Simulation summary

Formula & Symmetry & Method & Calculated energy gap [eV] \\
\hline
InLaSrO4 & I4mm, No. 107 & HSE06@PBE & 4.52 \\